Crystal  Space group  Case  Functional  Density of states within about 0.2 eV of the Fermi level [states/eV per atom]  Spin polarisation near the Fermi level [%]  Largest spin moment on one atom [μB]
Co$_{4}$BC  I422  FM spin arrangement  LDA  1.188  -44.15  0.674